Calculated properties

We ran r2SCAN with HSE06 band edges on Ta vacancy in M-YTaO4 [C2/c] (remark: further charges may be stable) and found that its transition level above valence band (+3/+2) is 0.38 eV, its transition level below conduction band (+3/+2) is 5.34 eV, its transition level above valence band (+2/0) is 1.16 eV, its transition level below conduction band (+2/0) is 4.55 eV, its transition level above valence band (0/-1) is 2.04 eV and its transition level below conduction band (0/-1) is 3.67 eV.
We ran r2SCAN+rVV10 on the (210) surface of rock-salt HgTe [Fm-3m] (ending in half a plane of HgTe over HgTe) and found that its outer atoms move out from slab middle (Hg) is -0.21 Å and its outer atoms move out from slab middle (Te) is 0.00 Å.
When a Ba-on-Zr antisite defect in Ba₂Zr₇O₁₆ [R3̄] (site 18f at 0.0 0.37 0.88) is calculated with r2SCAN with HSE06 band edges (remark: further charges may be stable), the unpaired electrons (charge 0) is 0.00, the unpaired electrons (charge -1) is 1 and the unpaired electrons (charge -2) is 0.00.
When the (213̄0) face of Y₄GeN₃ [P6₃/mmc] (outermost layer Ge (out of Y₂GeN₂), subsurface 2 Y (out of Y₄N₂), 2 N (out of Y₂GeN₂), Y₂Ge (out of Y₂GeN₂), Y₂N₂ (out of Y₄N₂), Y₂N₂ (out of Y₂GeN₂) and Y₂GeN₂) is calculated with r2SCAN, the outer atoms move out from slab middle (Ge) is -0.67 Å.
We ran r2SCAN on a configurationally random alloy of GdSc₀.₈₇₅Al₀.₁₂₅O₃ [Pnma] and found that its energy of formation is -3.76 eV/atom.
We ran r2SCAN with HSE06 band edges on a S vacancy in Cu₂MgSiSeS₃ [Cm] (site 2a at 0.89 0 0.73) (remark: further charges may be stable) and found that its emission width at 300 K (electron capture at charge +2) is 0.32 eV.
We ran HSE06 on the (100) surface of Ni2Ge3O8 [C2/m] (ending in Ni over 2 O, from the bulk band edges) and found that its ionization energy is 6.51 eV.
When Mg on Hf's site next to Sc on Hf's site in HfZrO4 [Pc] (an ordered alloy) is calculated with HSE06, the binding energy (positive if they attract) (Mg_Hf(-2) + Sc_Hf(-1) → Mg_Hf–Sc_Hf(-3)) is -0.28 eV.
We ran r2SCAN with HSE06 band edges on C on O's site in BaMo4O8(PO4)2 [I-42m] (site 8i at 0.13 0.13 0.59) (remark: further charges may be stable) and found that its emission width at 300 K (hole capture at charge -1) is 0.65 eV.
We ran HSE06 on a configurationally random alloy of Cu₂SiSe₂.₂₅S₀.₇₅ [Cc] and found that its calculated band gap is 1.62 eV.
When the (1 0 3) face of LaMgPtGe₂ [I4̄m2] (outermost layer a half-occupied layer of Mg, subsurface Pt) is calculated with r2SCAN, the work function is 3.41 eV.
We ran r2SCAN with HSE06 band edges on Li on the Be site in wurtzite BeTe (in the growth that favours it most) and found that its formation energy with Fermi level at valence band top (charge 0) is 1.16 eV and its formation energy with Fermi level at valence band top (charge -1) is 1.28 eV.
When the (1 1 1̄) face of Ba₂LaTaO₆ [C2/m] (outermost layer O, subsurface LaTaO₂, from the bulk band edges) is calculated with HSE06, the ionization energy is 5.90 eV.
We ran r2SCAN on a random alloy of Ta1.476V0.524C [P-3m1] and found that its volume is 13.1 Å³/atom.
When Ge on the P site in Ca₅P₈ [C2/m] (site 4i at 0.45 0 0.34, in the growth that favours it most) is calculated with r2SCAN with HSE06 band edges, the formation energy with Fermi level at valence band top (charge +1) is 0.58 eV and the formation energy with Fermi level at valence band top (charge -1) is 0.99 eV.
When the Cu_Ge + Ge_Cu antisite pair in LaCu₂Ge₂ [I4/mmm] (charge: 0) is calculated with r2SCAN, the energy to exchange two nearby atoms is 1.40 eV.
When a configurationally random alloy of FeSi₀.₅Co₀.₅ [Pm3̄m] is calculated with r2SCAN, the volume is 11.1 Å³/atom.
When a neutral O vacancy in Co3O4 [Fd-3m] (O-rich) is calculated with r2SCAN+U, the change of net moment is 0.0 μB.
When W on the Hf site in o-HfO₂ [Pca2₁] is calculated with PBE0 (remark: some electrons of W_Hf(-4) may be the host's own), the metastable transition level above valence band (-4/-5) is 6.22 eV.
When As on the Se site in 2H-MoSe₂ (in the growth that favours it most) is calculated with r2SCAN+rVV10 with HSE06 band edges, the formation energy with Fermi level in mid gap is 0.35 eV.
When the (1 0 0) face of Ca₃C₃Cl₂ [Cmcm] (outermost layer Ca₃C₃Cl₂, subsurface Ca₃C₃Cl₂) is calculated with r2SCAN, the surface energy is 0.91 J/m2.
We ran r2SCAN on the (102) surface of GdZnAsO [P4/nmm] (ending in ZnO over As) and found that its surface energy is 0.74 J/m2.
When InGaSnF6 [P3m1] is calculated with r2SCAN+rVV10, the exfoliation energy is 21.0 meV/Å², the exfoliation energy is 66 meV/atom, the exfoliation energy without relaxing the layer is 35.2 meV/Å² and the layer step in vacuum level is 1.67 eV.
We ran r2SCAN on the (1 0 0) face of Ca₂NiSn₆ [Amm2] (outermost layer NiSn₄, subsurface Ca₂Sn₂) and found that its work function is 4.48 eV.